1. H_i near the a-HfO2/a-InGaZn4O7 interface, depth of 1.6 Å in amorphous InGaZn4O7 from interface 2, 1 O neighbor(s) in charge state +1, 1 Hf and 2 Zn neighbor(s) in charge state -1: r2SCAN meta-GGA (remark: one site in one model; one charge is only metastable; its depth differs with its charge; the same calculation in HSE06 missed its lab check) ε(+1/-1) − E_VBM, a-InGaZn4O7 2.80 eV
2. interstitial H near the interface of amorphous Al2O3 on amorphous InGaZn4O7, 1.7 Å into the amorphous InGaZn4O7 from interface 2, bonded to 1 O at charge +1, bonded to 2 Zn at charge -1: HSE06 hybrid DFT (remark: one site in one model; one charge is only metastable; its depth differs with its charge; this method missed its lab check) ε(+1/0) − E_VBM, a-InGaZn4O7 5.32 eV, energy from the +1/0 transition level up to the amorphous InGaZn4O7 CBM -2.85 eV, ε(+1/0) − E_VBM, a-Al2O3 5.47 eV, energy from the +1/0 transition level up to the amorphous Al2O3 CBM -0.04 eV